Simulation summary

Crystal, Case, Theory, Remark, Result
substitutional Al_Si at the coincidence-site interface of C54-structure TiSi2(001) with a graphene bilayer, "1 solute/0.59 nm², 1:4 surface cells, twisted by 0.1°, graphene strained by -2.8% and -3.4% in plane, shortest axis a and longest c", r2SCAN+rVV10, "not checked against measurements; an idealized interface, with no sites tried inside the graphene", "ΔE_seg for the lowest-energy segregation site, bulk TiSi2 substitutional reference (negative = attractive) -0.58 eV"
Sn_Ti substitutional defect at the (131) twin boundary in C54-type TiSi2, "substituting on the most open Ti site, one solute atom per 0.73 nm², with a the shortest axis and c the longest", r2SCAN, not checked against measurements, energy change on moving the solute from a substitutional site in bulk TiSi2 to the segregation site -0.20 eV